tricarbonyl(1,3-cyclohexadiene)ruthenium adsorbed on bare RuAl(110), coverage 1.00 per nm², intact by r2SCAN+rVV10 → d<sub>min</sub>(Ru_ads-Al_surf) 2.64 Å, d<sub>min</sub>(C_ads-Al_surf) 2.25 Å, d<sub>min</sub>(C_ads-Ru_surf) 1.96 Å, d<sub>min</sub>(O_ads-Ru_surf) 2.19 Å, largest Ru-C bond length change upon adsorption 0.313 Å, largest C-O bond length change upon adsorption 0.091 Å